First-principles data

At the r2SCAN+rVV10 level, the (001) surface plane of GaOY3 (space group Pnma, orthorhombic) shows a workfunction of 2.77 eV.

According to r2SCAN+rVV10, the (0001) surface plane of KPZn (space group P6_3/mmc, hexagonal) has a surface energy of 0.62 J/m².